Computed values

Q: What does HSE06 hybrid DFT give for BaCd2F6 [#162]?
A: The theoretical band gap is 6.23 eV.

Task: estimate the HSE06 hybrid DFT result for Na2Li2IrO4 [C2/m].
Answer: theoretical band gap 1.49 eV

Q: What does HSE06 hybrid DFT give for BaNi(SeO4)2 [#148]?
A: The theoretical band gap is 5.15 eV.

Task: estimate the r2SCAN meta-GGA result for Nb3Mn8Ru [P3m1].
Answer: theoretical band gap 0.00 eV

Task: estimate the HSE06 hybrid DFT result for ordered Y3CTe0.5Se1.5 [#12].
Answer: theoretical band gap 0.00 eV

Q: What does HSE06 hybrid DFT give for Y6SnS5 [#12]?
A: The theoretical band gap is 0.00 eV.

Q: What does HSE06 hybrid DFT give for cubic Pb2ScTaO6 [Fm-3m]?
A: The theoretical band gap is 3.65 eV.

Task: estimate the r2SCAN meta-GGA result for Co2FeS4 [#227].
Answer: theoretical band gap 0.11 eV

Task: estimate the HSE06 hybrid DFT result for ErCuS2 [#62] (remark: 4f levels left out).
Answer: theoretical band gap 2.65 eV

Task: estimate the r2SCAN meta-GGA result for ordered Sr0.5Ca0.5Ni4Sn2 [#97].
Answer: theoretical band gap 0.00 eV

Q: What does GW (G₀W₀@r2SCAN) give for SrCa4P8 [#12]?
A: The theoretical band gap is 2.16 eV.

Q: What does HSE06 hybrid DFT give for NaCaPuF6 [#143]?
A: The theoretical band gap is 3.61 eV.

Task: estimate the HSE06 hybrid DFT result for NpH4I5 [P1].
Answer: theoretical band gap 1.67 eV

Task: estimate the HSE06 hybrid DFT result for Mn7CrO16 [P2/m].
Answer: theoretical band gap 2.20 eV

Task: estimate the r2SCAN+rVV10 result for Cs2RbH3 [#164].
Answer: theoretical band gap 2.67 eV

Task: estimate the HSE06 hybrid DFT result for rutile-type palladium(II) fluoride [#136].
Answer: theoretical band gap 3.23 eV

Task: estimate the HSE06 hybrid DFT result for CrIrTe4 [C2/m].
Answer: theoretical band gap 0.00 eV

Q: What does HSE06 hybrid DFT give for yellow-phase rubidium tin iodide?
A: The theoretical band gap is 2.58 eV.

Task: estimate the r2SCAN meta-GGA result for HfNiIrPt [#47].
Answer: theoretical band gap 0.00 eV

Q: What does HSE06 hybrid DFT give for KAs [#19]?
A: The theoretical band gap is 1.37 eV.

Q: What does HSE06 hybrid DFT give for BaHgSiS4 [Ama2]?
A: The theoretical band gap is 3.19 eV.

In experiments on NbTe4 (P4/mcc), the band gap is 0 eV (metallic, no gap).
Q: What does HSE06 hybrid DFT give for niobium tetratelluride [#124]?
A: The theoretical band gap is 0.00 eV.

Q: What does HSE06 hybrid DFT give for K3NaW2O8 [C2/c]?
A: The theoretical band gap is 6.55 eV.

Task: estimate the HSE06 hybrid DFT result for LiCaMnF6 [#15].
Answer: theoretical band gap 3.43 eV

Q: What does HSE06 hybrid DFT give for Sr3TiO5 [#140]?
A: The theoretical band gap is 4.60 eV.

Task: estimate the r2SCAN meta-GGA result for Ag3Au6Zn [P21/m].
Answer: theoretical band gap 0.00 eV

Q: What does HSE06 hybrid DFT give for Tl2Ag2US4 [C2/m]?
A: The theoretical band gap is 1.84 eV.

Q: What does HSE06 hybrid DFT give for Ba3Se2S [#15]?
A: The theoretical band gap is 2.87 eV.

Q: What does HSE06 hybrid DFT give for DyPtP [#187] (remark: 4f levels left out)?
A: The theoretical band gap is 0.00 eV.

Q: What does HSE06 hybrid DFT give for RuOsP4 [#10]?
A: The theoretical band gap is 1.18 eV.

Task: estimate the HSE06 hybrid DFT result for Zr2Rh5As [#55].
Answer: theoretical band gap 0.00 eV

Q: What does r2SCAN meta-GGA give for La3Pd2Au4 [#12]?
A: The theoretical band gap is 0.00 eV.